DFT results

According to RPBE//rev-vdW-DF2, the conversion of adsorbed (CH3)2NNH2 to adsorbed CH3N(CH2)NH2 plus adsorbed hydrogen on Ru(0001) covered beforehand by 1.3 DMPD per nm² (1.59 nm² cell, dmpd: 2,4-dimethylpentadienyl) has an activation barrier from the adsorbed reactant of 0.84 eV.
At the optB88-vdW//rev-vdW-DF2 level, HI dissociation (HI* → H* + I*) on TaSi2(10-12), Si terminated, at an Si precoverage of 7.9 per nm² (slab cell with a surface area of 1.53 nm²) (remark: the same calculation in rev-vdW-DF2 missed its lab check on clean surfaces' barriers) shows an activation barrier from the adsorbed reactant of 0.08 eV, an energy of the transition state relative to the gas-phase reactant of -0.35 eV and an energy of the transition state less that on the clean surface, both relative to the gas of -0.02 eV.
According to RPBE//rev-vdW-DF2, WCl* dissociation to W* + Cl* on Si-terminated tetragonal WSi2(112) at a preadsorbed Si density of 12.1 nm⁻² (slab cell with a surface area of 1.24 nm²) (remark: the surface itself rearranges) has an activation barrier from the adsorbed reactant of 0.41 eV and an energy of the transition state less that on the clean surface, both relative to the gas of -0.34 eV.
At the r2SCAN+rVV10//rev-vdW-DF2 level, Al(C2H5)2(CH3O)* splitting into Al(C2H5)2* and CH3O* on the (110) facet of D0₂₃-ZrAl3, Al-terminated (remark: the same calculation in rev-vdW-DF2 missed its lab check; a reactant or product has no intact minimum) shows an activation barrier from the adsorbed reactant of 0.57 eV and an energy of the transition state relative to the gas-phase reactant of -1.71 eV.
According to RPBE//rev-vdW-DF2, SiH3SiH2(a) → SiH3(a) + SiH2(a) at the Si-terminated Mo5Si3(110) surface has an activation barrier from the adsorbed reactant of 0.49 eV.
At the optB88-vdW//rev-vdW-DF2 level, the surface reaction N2O_ads → N2_ads + O_ads on Ir(111) with 9.7 × 10¹⁴ cm⁻² of preadsorbed O (slab cell with a surface area of 1.03 nm²) (remark: the same calculation in rev-vdW-DF2 missed its lab check on clean surfaces' barriers; the layer rearranges into a higher form than its reference, and a lower one may exist; the search may have missed a lower arrangement of the layer) shows an activation barrier from the adsorbed reactant of 0.81 eV, a reverse activation barrier from the separately adsorbed products of 1.85 eV and an energy of the transition state relative to the gas-phase reactant of 0.51 eV.
At the r2SCAN+rVV10//rev-vdW-DF2 level, the reaction CH3CH(CH3)OH* → CH3C(CH3)OH* + H* on Mo(110) precovered with 1.7 C6H6 per nm² (1.75 nm² cell) (remark: the same calculation in rev-vdW-DF2 missed its lab check on clean surfaces' barriers) shows an activation barrier from the adsorbed reactant of 1.00 eV.
At the rev-vdW-DF2 level, the elementary step SiH2Cl2* → SiH2Cl* + Cl* on CoSi(100) (Co/Si termination, CO precoverage 3.4 nm⁻²) (slab cell with a surface area of 1.17 nm²) (remark: this method missed its lab check on clean surfaces' barriers; the barrier may be too high, as the path starts above the reactants' lowest state) shows an activation barrier from the adsorbed reactant of 0.65 eV, a reverse activation barrier from the separately adsorbed products of 0.90 eV and an energy of the transition state relative to the gas-phase reactant of -1.11 eV.